DFT results

Compound & System & Functional & Remark & Ground-state spin multiplicity \\
\hline
gaseous Ta(NEt2)2⁻ & anion of: bis(diethylamido)tantalum & ωB97M-V//ωB97X-D3(BJ) & a ground state's spin is unsure & 3 \\
gaseous Ga(allyl) & - & ωB97M-V//PBE0-D3(BJ) & - & 1 \\
gaseous Si(NC4H8) & name: (pyrrolidino)silicon & ωB97M-V//ωB97X-D3(BJ) & - & 2 \\
gaseous Re(OH)4⁺ & cation of: tetrahydroxorhenium & ωB97M-V//ωB97X-D3(BJ) & - & 1 \\
gaseous SiBr⁻ & anion of: bromosilylidyne radical & ωB97M-V//ωB97X-D3(BJ) & - & 3 \\
gaseous AuCl⁺ & cation of: gold monochloride & ωB97M-V//ωB97X-D3(BJ) & - & 2 \\
gaseous Rh(hfac)(C2H4)2⁺ & cation of: bis(ethylene)(hexafluoroacetylacetonato)rhodium & ωB97M-V//ωB97X-D3(BJ) & - & 2 \\
gaseous SiF2(NHtBu)⁺ & cation of: (tert-butylamido)difluorosilicon & ωB97M-V//ωB97X-D3(BJ) & - & 1 \\
gaseous Rh(PF3)⁻ & anion of: (trifluorophosphine)rhodium & ωB97M-V//ωB97X-D3(BJ) & - & 1 \\
gaseous RuMeF3⁻ & anion of: trifluoro(methyl)ruthenium & ωB97M-V//ωB97X-D3(BJ) & - & 4 \\
gaseous IrCl(CO)3 & - & ωB97M-V//PBE0-D3(BJ) & - & 1 \\
gaseous OsOCl3 & name: trichlorooxoosmium & ωB97M-V//ωB97X-D3(BJ) & - & 2 \\
gaseous Ru(cod)(CO)⁻ & anion of: carbonyl(1,5-cyclooctadiene)ruthenium & ωB97M-V//ωB97X-D3(BJ) & - & 2 \\
gaseous Rh(C2H4)(acac) & acac: acetylacetonate & ωB97M-V//ωB97X-D3(BJ) & - & 1 \\
gaseous MoClBr⁺ & cation of: bromochloromolybdenum & ωB97M-V//ωB97X-D3(BJ) & - & 4 \\
gaseous Rh(MeCp)⁺ & cation of: (methylcyclopentadienyl)rhodium & ωB97M-V//ωB97X-D3(BJ) & - & 2 \\
gaseous Mo(OiPr)4 & - & ωB97M-V//PBE0-D3(BJ) & a ground state's spin is unsure & 3 \\
gaseous Co(CO)2⁺ & cation of: dicarbonylcobalt & ωB97M-V//ωB97X-D3(BJ) & - & 3 \\
gaseous HO2⁺ & cation of: hydroperoxyl radical & ωB97M-V//ωB97X-D3(BJ) & - & 3 \\
gaseous IrCp & - & ωB97M-V//ωB97X-D3(BJ) & - & 3 \\
gaseous W(CH3O)(OH)Cl2 & - & ωB97M-V//ωB97X-D3(BJ) & - & 3 \\
gaseous Ir(iPr-amd) & name: (N,N'-diisopropylacetamidinato)iridium & ωB97M-V//ωB97X-D3(BJ) & - & 1 \\
gaseous MoMe & name: methylmolybdenum & ωB97M-V//ωB97X-D3(BJ) & - & 6 \\
gaseous Cr(OH)2Cl2 & - & ωB97M-V//ωB97X-D3(BJ) & - & 3 \\
gaseous AlMe(hfac)⁻ & anion of: (hexafluoroacetylacetonato)(methyl)aluminium & ωB97M-V//ωB97X-D3(BJ) & a ground state's spin is unsure & 1 \\
gaseous CH2⁺ & cation of: methylene & ωB97M-V//ωB97X-D3(BJ) & - & 2 \\
gaseous RuMe3 & name: trimethylruthenium & ωB97M-V//ωB97X-D3(BJ) & - & 2 \\
gaseous SnH2(iPr)⁻ & anion of: dihydrido(isopropyl)tin & ωB97M-V//ωB97X-D3(BJ) & - & 1 \\
gaseous SiI(NMe2) & name: (dimethylamido)iodosilicon & ωB97M-V//ωB97X-D3(BJ) & - & 1 \\
gaseous WCl3Br & name: bromotrichlorotungsten & ωB97M-V//ωB97X-D3(BJ) & - & 3 \\
gaseous InMe(nPr)⁺ & cation of: methyl(propyl)indium & ωB97M-V//ωB97X-D3(BJ) & - & 1 \\
gaseous Sn(hmds)2 & hmds: bis(trimethylsilyl)amido & ωB97M-V//PBE0-D3(BJ) & - & 1 \\